Computed values

CrFeAs in P4/nmm
functional: PBEsol
remark: doubtful
volume per atom: 13 Å3/atom

cubic C3GeSi4 in P-43m, cubic
functional: PBE
volume per atom: 13 Å3/atom